At the BEEF-vdW on rescaled rev-vdW-DF2 geometries level, Zr in place of one Mo atom 3.0 Å below the Mo(100) surface (remark: the same calculation in rev-vdW-DF2 missed its lab check on pure metals) shows a substitution energy E_sub (Zr on the Mo site, elemental solid reference states) of -0.21 eV and a segregation energy ΔE_seg referenced to a like site 4.6 Å beneath the surface (negative values favour this site) of -0.38 eV.

At the rev-vdW-DF2 level, substitutional H at the Rh site 4.3 Å below the Al/Rh-terminated RhAl(110) surface (H sits at the side of the vacancy, whose formation is included) (remark: this method missed its lab check on pure metals) shows a defect formation energy of substitutional H at Rh site, referenced to gaseous ½ H₂ and elemental solid Rh of 2.70 eV.

According to r²SCAN+rVV10 on rescaled rev-vdW-DF2 geometries, Nb in place of one Cu atom 3.5 Å below the Al-terminated θ-CuAl2(001) surface (remark: the same calculation in rev-vdW-DF2 missed its lab check on pure metals; a whole plane shifted sideways, so it may depend on the slab's size) has a substitution energy E_sub (Nb on the Cu site, elemental solid reference states) of 1.76 eV.

At the rev-vdW-DF2 level, Sn in place of one Si atom 5.4 Å below the Sc-terminated ScSi(010) surface (axes c < a < b) (remark: this method missed its lab check on pure metals; run without spin, though it may be magnetic) shows a substitutional energy of Sn at the Si site (reference states: crystalline α-Sn and Si) of 0.98 eV.